rev-vdW-DF2 predicts that HCOOH adsorbed on Mo(321) already carrying 1.2 C₆H₆ adsorbates per square nanometre (1.67 nm² cell) has a shortest interfacial O–Mo bond, adsorbate O to surface Mo of 2.01 Å, a shortest interfacial C–Mo bond, adsorbate C to surface Mo of 2.28 Å, a d_max(O-C) within the adsorbate of 1.46 Å, a d(C–H) in the adsorbate of 1.10 Å and a d(O–H) in the adsorbate of 0.99 Å.

HSE06-D3(BJ)//r2SCAN+rVV10 predicts that the reaction SiH3(NiPr2) → SiH3* + NiPr2* (dissociative adsorption) on bare p(2×2)-reconstructed Si(100) with tilted dimers (1.18 nm² cell) (remark: not checked against measurements; the path was followed in a higher electronic state) has an E(product) − E(separated reactants) of -2.47 eV.

ωB97M-V/SMD//B3LYP-D4 predicts that zinc–oxygen bond breaking in Zn(OH)(H₂O)₂–OZn(OH)(H₂O)₂ on reaction with HCl in water (cluster model of an oxide of indium, gallium, zinc or tin, for example IGZO or ITO) (3 further explicit waters, etchant at 1 mol/L, its parts already together, a path on which the metal first binds the new group) (remark: this method missed its lab check; includes the metal's uptake of water; the metal may hold too few waters; forms with a further bridge, which can be much lower, were left out) has a ΔG of TS2 vs. separated reactants (Zn–O cleavage, 25 °C) of -52.6 kJ mol⁻¹.

r2SCAN on r2SCAN+rVV10 geometries gives 2H-WSe₂ (P63/mmc) with a substitutional Ge_Se density of 6.7×10²⁰ cm⁻³ (2.08% of the Se sublattice) (bulk layered crystal, periodic array of neutral dopants, at the undoped r2SCAN+rVV10 lattice, no spin-orbit coupling) (remark: not checked against measurements) a normalized valence-band group velocity (to the undoped band), corrected for dopant-superlattice folding, at the one-hole-per-dopant level of 0.72, a spectral weight retained by the unfolded valence band at the level one hole per dopant would reach of 63 %, a Ge-projected weight of the valence band at the energy reached by one hole per dopant of 3.2 % and a pre-doping valence-band weight on the substituted host atom at the energy reached by one hole per dopant of 0.5 %.

ωB97M-V/SMD//B3LYP-D4 predicts that the aqueous-phase H₂O₂/HF oxidation of the Si–Si bond in a SiF₃-SiH₃ cluster representing silicon (3 further explicit waters, etchant at 1 mol/L, its parts already together, multistep oxidation) (remark: this method missed its lab check) has an electronic complexation energy (reactant complex minus separated reactants) of -22.5 kJ mol⁻¹, a TS1 electronic energy relative to infinitely separated reactants (Si-O bond forming, 2 H transfers) of -9.5 kJ mol⁻¹, an E_el(adduct intermediate) − E_el(separated reactants) of -19.9 kJ mol⁻¹, an electronic energy of the second transition state relative to the separated reactants (2 Si-O bonds form, Si-Si breaks, O-O breaks and H transfer) of 14.4 kJ/mol and an electronic energy of the product complex relative to the isolated reactants of -618.2 kJ mol⁻¹.

DFT (r2SCAN) gives an O atom (bonded to 2 In and 1 Ga; 2.39 Å from the defect) at an O vacancy (charge +2; the missing O was bonded to 2 Ga and 1 Zn; nearest metals Ga at 1.8 Å, Zn at 1.9 Å, Ga at 2.7 Å, Ga at 2.7 Å and Ga at 3.4 Å) in a-InGaZnO (In:Ga:Zn = 2:1:1) (remark: such values missed their lab check; a learned potential made the glass) an oxygen-17 quadrupolar coupling C_Q of 4.99 MHz and a quadrupolar asymmetry parameter η_Q of 0.61.

hybrid DFT (HSE06) gives the Taᵢ defect in 4H-silicon carbide (4H polytype, charge +2, spin 1/2, about Cs symmetry, nucleus: Ta with 6 C at 2.03 to 2.50 Å and 5 Si at 2.26 to 2.51 Å, part of the defect and with the most spin) (remark: transition-metal guests' couplings missed their lab check; the orbital term is left out, and may be large; the isotropic part lacks core polarization; in a test radical the isotropic part was over 25% off the all-electron value) a tantalum-181 axial hyperfine constant (A∥ − a)/2 of -33.9 MHz.

LAK on r2SCAN geometries gives an O atom (bonded to 3 In; 3.46 Å from the defect) at interstitial H (charge -1; as a hydroxyl; nearest metals Zn at 2.3 Å, Zn at 2.6 Å, In at 2.7 Å, In at 2.7 Å and In at 3.0 Å) in non-crystalline In-Zn oxide of metal composition In:Zn = 5:1 (remark: such values missed their lab check; a learned potential made the glass; it may ionize in a larger cell; metals trap two of the electrons, and in HSE06 such forms are almost never as stable as charge +1; includes a lasting rearrangement of the glass) an oxygen-17 quadrupolar coupling C_Q of 5.13 MHz.

LAK on r2SCAN geometries predicts that an O atom (bonded to 1 In and 3 Zn at 1.99 to 2.23 Å) in non-crystalline In-Zn oxide of metal composition In:Zn = 1:2 (defect-free, quenched sample 7) (remark: such values missed their lab check; a learned potential made the glass) has an oxygen-17 quadrupolar coupling C_Q of 1.88 MHz.

DFT (r2SCAN) predicts that the As(C)–Be(C) complex in diamond (carbon) (in its lowest form at each charge) has a lowest principal value of the elastic dipole tensor for q = -1, E_F = E_VBM (positive = expansive) of 35.7 eV, a median eigenvalue of P_ij for q = -1 and E_F = E_v (positive = lattice expansion) of 41.7 eV and a largest principal elastic dipole component, q = -1, Fermi level referenced to and set at the VBM (positive sign for lattice dilation) of 41.7 eV.

HSE06 on r2SCAN geometries gives an O atom (bonded to 2 In and 1 Ga; 3.26 Å from the defect) at an O vacancy (charge 0; the missing O was bonded to 1 In, 1 Ga and 2 Zn; nearest metals In at 1.5 Å, Zn at 1.8 Å, Ga at 2.0 Å, Zn at 2.5 Å and Ga at 3.6 Å) in amorphous In-Ga-Zn oxide (In:Ga:Zn = 1:3:2) (remark: such values missed their lab check; a learned potential made the glass) an oxygen-17 quadrupolar coupling C_Q of 5.29 MHz.

r2SCAN+rVV10 predicts that the etch step COF2(g) → COF (on 1 P) + F (on 1 Ga) (COF2 breaking its C-F bond) on bare GaP(110) (1.25 nm² cell) has a ZPE(product) − ZPE(separated reactants) of -0.01 eV.